We ran r²SCAN on orthorhombic Co1 Ti5 (space group Cmcm) and found that its ΔE_f is -0.04 eV per atom.
When PdSbTe (space group P213) is calculated with GGA-PBEsol, the ΔE_f is -0.40 eV per atom.
We ran r²SCAN on Ba2VSi2O8 (space group P4bm) and found that its ΔE_f is -3.14 eV per atom.
When tetragonal Cu2 Mo1 Se4 (space group I-42m) is calculated with r²SCAN, the ΔE_f is -0.43 eV per atom.
When hexagonal As1 Fe1 Mn1 (space group P-62m) is calculated with r²SCAN, the ΔE_f is -0.21 eV per atom.
When PbSb2O6-type SrSb2O6 is calculated with r²SCAN, the ΔE_f is -2.07 eV per atom.
We ran r²SCAN+rVV10 on tetragonal Bi16 O25 (space group I-42m) and found that its ΔE_f is -1.28 eV per atom.
When trigonal Cu4 Pt5 (space group P-3m1) is calculated with r²SCAN, the ΔE_f is -0.17 eV per atom.
When TiNbAs (space group Pnma) is calculated with r²SCAN, the ΔE_f is -0.81 eV per atom.
We ran r²SCAN+rVV10 on sulvanite Cu3NbS4 and found that its ΔE_f is -0.69 eV per atom.
We ran r²SCAN on tetragonal Ni11 Zr9 (space group I4/m) and found that its ΔE_f is -0.36 eV per atom.
When Be1 Cl4 Na2 (phase not stated) is measured, the formation enthalpy is -1324.2 kJ/mol (298 K). When orthorhombic Be1 Cl4 Na2 (space group Pnma) is calculated with r²SCAN, the ΔE_f is -1.93 eV per atom.